{"formula": "hydroxylated (-111) surface of monoclinic HfO2 with 2.3 terminal and 2.3 bridging OH groups per nm²", "case": "N atom (in C9H23HfN3; bonded to 2 C and Hf, and to Hf of the surface; one of 2 alike) of the adsorbed product of the step O-Hf(NEtMe)3* + O → O-Hf(NEtMe)2(NMeCHMe)* + OH (earlier: Hf(NEtMe)4 binds at O-H and loses NEtMe as HNEtMe), coverage 0.76 per nm²", "xc": "r2SCAN ΔSCF on r2SCAN+rVV10 geometries", "remark": "its lab check passed, but had no case like this; the product may have lower forms", "N 1s binding energy (referenced to the vacuum level of the adsorbate-free surface, calibrated to one measured line) [eV]": 402.94}
{"formula": "clean GaN(10-10) surface", "case": "surface N atom (bonded to 3 Ga, and to Al of the adsorbate; level with the adsorbate-free surface's top heavy atom; one of 2 alike) beside reacted AlCl3 (split into AlCl2 (on Ga and N) and Cl (on Ga)), coverage 1.01 per nm²", "xc": "PBEsol ΔSCF on r2SCAN+rVV10 geometries", "remark": "its lab check passed, but had no case like this; other products may be lower", "N 1s binding energy (referenced to the vacuum level of the adsorbate-free surface, calibrated to one measured line) [eV]": 401.98, "ΔBE(N 1s) vs. the substrate peak [eV]": -0.10}
{"formula": "dried amorphous SiO2, with strained, exposed Si and 1.4 free OH per nm²", "case": "N atom (bonded to 2 C and Zr, and to Si of the surface) of intact adsorbed Zr(NEtMe)4, coverage 0.69 per nm²", "xc": "PBEsol ΔSCF on r2SCAN+rVV10 geometries", "remark": "its lab check passed, but had no case like this; one small patch, and a learned potential made the glass; the surface is metastable, as it has a lower form; at best metastable, as a reacted form is lower", "N 1s binding energy (referenced to the vacuum level of the adsorbate-free surface, calibrated to one measured line) [eV]": 404.60}
{"formula": "TiN(111) with a complete NH monolayer at the would-be N positions", "case": "N atom (in C4H13N2Si; bonded to 2 C and Si; accepting an H bond from N; one of 2 alike) of the adsorbed product of the step N-H* + SiH(NMe2)3 → N-SiH(NMe2)2* + HNMe2, coverage 1.08 per nm²", "xc": "PBEsol ΔSCF on r2SCAN+rVV10 geometries", "remark": "its lab check passed, but had no case like this; an idealized termination; the product may have lower forms; the hole is probably overscreened in this small cell", "N 1s core-level binding energy (CLBE, Fermi-level reference, aligned to one measured peak) [eV]": 399.57, "ΔBE(N 1s) vs. the substrate peak [eV]": 2.14}
{"formula": "(0001) face of beta-Si3N4 bearing 6.0 NH2 and 6.0 NH species per square nanometre", "case": "surface N atom (bonded to 2 H and Si, and to Zr of the adsorbate; 0.2 Å above the adsorbate-free surface's top heavy atom) beside the adsorbed product of the step N-H* + Zr(NEtMe)4 → N-Zr(NEtMe)3* + HNEtMe, coverage 0.67 per nm²", "xc": "PBEsol ΔSCF on r2SCAN+rVV10 geometries", "remark": "its lab check passed, but had no case like this; the product may have lower forms", "N 1s binding energy (referenced to the vacuum level of the adsorbate-free surface, calibrated to one measured line) [eV]": 402.46, "ΔBE(N 1s) vs. the substrate peak [eV]": 1.91}
{"formula": "Ru(0001) surface with a monolayer of hydrogen adsorbed at fcc hollow sites", "case": "N atom (bonded to 2 H and C, and to Ru of the surface) of intact adsorbed MeNH2, coverage 0.99 per nm²", "xc": "PBEsol ΔSCF on r2SCAN+rVV10 geometries", "remark": "its lab check passed, but had no case like this", "N 1s core-level binding energy (CLBE, Fermi-level reference, aligned to one measured peak) [eV]": 399.66}
{"formula": "structurally distorted (100)-oriented cubic TaN with a bare surface", "case": "N atom (bonded to 2 C and Hf) of intact adsorbed Hf(NMe2)4, coverage 0.65 per nm²", "xc": "PBEsol ΔSCF on r2SCAN+rVV10 geometries", "remark": "its lab check passed, but had no case like this; the thin slab distorts; the surface is metastable, as it has a lower form; the slab is probably too thin, so it may be 0.4 eV off; the hole is probably overscreened in this small cell; a charge-transfer final state, so the main line may lie higher", "N 1s core-level binding energy (CLBE, Fermi-level reference, aligned to one measured peak) [eV]": 399.18, "ΔBE(N 1s) vs. the substrate peak [eV]": 0.55}
{"formula": "AlN(10-10) surface with every topmost Al capped by one NH2 and every topmost N by one H", "case": "surface N atom (bonded to 2 H and Al, and to Zr of the adsorbate; donating an H bond to N; 0.1 Å above the adsorbate-free surface's top heavy atom) beside the adsorbed product of the step N-H* + ZrCp(NMe2)3 → N-Zr(C5H5)(NMe2)2* + HNMe2, coverage 1.08 per nm²", "xc": "r2SCAN ΔSCF on r2SCAN+rVV10 geometries", "remark": "its lab check passed, but had no case like this; the product may have lower forms", "N 1s binding energy (referenced to the vacuum level of the adsorbate-free surface, calibrated to one measured line) [eV]": 402.09, "ΔBE(N 1s) vs. the substrate peak [eV]": 1.22, "N 1s XPS shift due to initial-state effects, measured from the substrate's own peak [eV]": 0.51, "N 1s final-state shift vs. the substrate line [eV]": 0.71}
{"formula": "clean (001) face of TiSi2 in the C54 structure", "case": "N atom (bonded to 2 C and W) of intact adsorbed W(NtBu)2(NMe2)2, coverage 0.64 per nm²", "xc": "PBEsol ΔSCF on r2SCAN+rVV10 geometries", "remark": "its lab check passed, but had no case like this; the thin slab distorts; the surface is metastable, as it has a lower form; partly dissociated, with a bond stretched by over 18%; a bond of the surface opens", "N 1s core-level binding energy (CLBE, Fermi-level reference, aligned to one measured peak) [eV]": 397.88}